Compound & Space group & Method & Result \\
\hline
monoclinic ZnInAl & #6 & r²SCAN & electrons per atom (filled shells, Zn 3d) 9.9; band centre from the Fermi level (filled shells, Zn 3d) -7.98 eV; electrons per atom (filled shells, In 5s) 1.3; band centre from the Fermi level (filled shells, In 5s) -4.94 eV; electrons per atom (filled shells, In 5p) 2.0; band centre from the Fermi level (filled shells, In 5p) -3.44 eV \\
KIBr & C2/m & r2SCAN + spin-orbit coupling & valence spin splitting 0.00 meV; valence spin splitting coefficient α 0.00 eV Å; conduction spin splitting 0.00 meV; conduction spin splitting coefficient α 0.00 eV Å \\
orthorhombic La$_{2}$Ir$_{2}$Ga & #71 & r²SCAN & states at the Fermi level 0.65 per eV per atom \\
monoclinic Rb$_{3}$AuHCl & #11 & r2SCAN+rVV10 & hole mass (along b) 2.5 m_e; hole mass (at 4° from the normal to the bc plane) 39 m_e; hole mass (at 4° from c) 43 m_e \\
tetragonal RhRuTaO$_{6}$ & #102 & r²SCAN & cohesive energy with spin-orbit coupling 5.83 eV/atom \\
trigonal Hg$_{3}$HfSe$_{2}$Cl$_{6}$ & #164 & r2SCAN+rVV10 & calculated band gap 3.3 eV \\
Na2TlBO3 & Pmmn & r²SCAN & electron density of states mass 1.6 m_e; effective density of conduction states at 300 K 5.1e+19 per cm³; distance to the next conduction band 0.00 eV; hole mass 0.91 m_e; hole density of states mass 1.9 m_e; effective density of valence states at 300 K 6.8e+19 per cm³ \\
tetragonal ZnCoGeO$_{4}$ & #91 & r2SCAN+U & electron density of states mass 0.30 m_e; effective density of conduction states at 300 K 4e+18 per cm³; distance to the next conduction band of its spin 1.28 eV; hole mass 29 m_e; hole density of states mass 22 m_e; effective density of valence states at 300 K 2.5e+21 per cm³ \\
monoclinic Dy$_{5}$Rh$_{2}$O$_{12}$ & #12 & r²SCAN & site moments without 4f moments (Rh) 0.70 μB \\
trigonal SrEuAg2As2 (strontium europium silver arsenide) & P-3m1, no. 164 & HSE & calculated band gap 0.1 eV \\
BaCa2Zn4 & Immm & r²SCAN & formation energy -0.2 eV per atom \\
orthorhombic HfTiB$_{3}$ & #63 & r²SCAN & plasma frequency 4.11 eV; rms Fermi velocity 4.41 ×10⁵ m/s; resistivity times mean free path 14.1 ×10⁻¹⁶ Ω m²; lowest plasma frequency 3.24 eV; highest plasma frequency 4.96 eV; resistivity times mean free path along best axis 9.52 ×10⁻¹⁶ Ω m² \\
HfPtAl & P-62c & r²SCAN & elastic constant (C11) 266 GPa; elastic constant (C12) 109 GPa; elastic constant (C13) 161 GPa; elastic constant (C33) 190 GPa; elastic constant (C44) 106 GPa \\
monoclinic K$_{3}$Bi$_{2}$InS$_{6}$ & #12 & r2SCAN+rVV10 & distance to the next valence band 0.11 eV \\
6H-Ba$_{3}$EuRu$_{2}$O$_{9}$ & - & r²SCAN & states at the Fermi level per eV per atom of its element (Ba 5d) 0.023; states at the Fermi level per eV per atom of its element (Eu 5d) 0.065; states at the Fermi level per eV per atom of its element (Eu 4f) 3.75; states at the Fermi level per eV per atom of its element (Ru 4d) 0.53; states at the Fermi level per eV per atom of its element (O 2p) 0.054 \\
tetragonal MgMoPt$_{2}$ & #123 & r²SCAN & states at the Fermi level 0.51 per eV per atom \\
monoclinic Mg$_{5}$In$_{2}$Sn$_{2}$ & #12 & r²SCAN & bulk modulus 46 GPa \\
rhombohedral Tl$_{2}$UOs$_{3}$O$_{12}$ & #166 & HSE & sizes of the largest moments within atomic spheres (Os) 1.08 μB \\
tetragonal VW$_{5}$Mo$_{4}$ & #123 & r²SCAN & mean Bader charge (V) 0.79 e; mean Bader charge (W) -0.20 e; mean Bader charge (Mo) 0.05 e \\
orthorhombic Ni$_{5}$RhZn$_{6}$ & #65 & r²SCAN & elastic constant (C44) 120 GPa; elastic constant (C55) 122 GPa; elastic constant (C66) 28.8 GPa \\
tetragonal LaFe$_{2}$PaO$_{8}$ & #119 & r2SCAN+U & electron mass (in the ab plane) 1.8 m_e \\
RbLiThCl6 & P-31c & r2SCAN+rVV10 & quadrupole coupling size (Li) 0.019 MHz; highest NQR line (Li) 0.009 MHz; field gradient Vzz (Th) 3.63 ×10²¹ V/m²; field gradient's asymmetry (Th) 0.00; quadrupole coupling size (Th) 273 MHz; highest NQR line (Th) 82.0 MHz \\
monoclinic C$_{8}$H$_{4}$BrN$_{2}$OTl & #14 & r2SCAN+rVV10 & nearest neighbours (C–H) 1.08 Å; nearest neighbours (C–N) 1.16 Å; nearest neighbours (O–N) 1.32 Å; nearest neighbours (C–C) 1.39 Å; nearest neighbours (C–Br) 1.90 Å; nearest neighbours (Tl–O) 2.63 Å \\
orthorhombic Ba$_{3}$TeS$_{2}$ & #71 & r2SCAN+rVV10 & mean Bader charge (Ba) 1.44 e; mean Bader charge (Te) -1.38 e; mean Bader charge (S) -1.48 e \\